Simulation summary

Ge1 Pt2 Rh1 (space group No. 69) by r²SCAN -> rigidity modulus 49 GPa, modulus of elasticity 138 GPa
Be2 V1 (space group No. 227) by r²SCAN -> rigidity modulus 152 GPa, modulus of elasticity 349 GPa
Au1 Gd1 Ge1 (space group No. 187) by r²SCAN -> rigidity modulus 50 GPa, modulus of elasticity 128 GPa
NaLi2F3 (space group P-3m1) by r²SCAN -> rigidity modulus 42.3 GPa, modulus of elasticity 105 GPa
Mo2RuH2 (space group P3m1) by r²SCAN -> rigidity modulus 150 GPa, modulus of elasticity 383 GPa
orthorhombic zinc silicon nitride by r2SCAN+rVV10 -> rigidity modulus 126 GPa, modulus of elasticity 318 GPa
Na2Te2O5 (sodium ditellurite) (space group No. 15) by r2SCAN+rVV10 -> rigidity modulus 22 GPa, modulus of elasticity 57 GPa
YAuAl (space group P-62m), no spin by r²SCAN -> rigidity modulus 47 GPa, modulus of elasticity 123 GPa
Ta2Co2NiSi (space group C2/m) by r²SCAN -> rigidity modulus 143 GPa, modulus of elasticity 360 GPa
Ir1 Li1 (space group No. 221) by GGA-PBE -> rigidity modulus 37 GPa, modulus of elasticity 103 GPa
ordered Rb0.5Na0.5SiH3 (space group No. 8) by r²SCAN -> rigidity modulus 5 GPa, modulus of elasticity 14 GPa
Hf6 Ni1 Sb2 (space group No. 189) by r²SCAN -> rigidity modulus 78 GPa, modulus of elasticity 195 GPa
B2 Li2 S5 (space group No. 42) by r²SCAN -> rigidity modulus 8 GPa, modulus of elasticity 21 GPa
Ni2 O6 Te1 Zn1 (space group No. 146) by r²SCAN -> rigidity modulus 72 GPa, modulus of elasticity 190 GPa
Cs1 F3 O3 Sn2 (space group No. 216) by r²SCAN -> rigidity modulus 46 GPa, modulus of elasticity 117 GPa
K2NaGaP2 (space group Ibam) by r2SCAN+rVV10 -> rigidity modulus 18 GPa, modulus of elasticity 44 GPa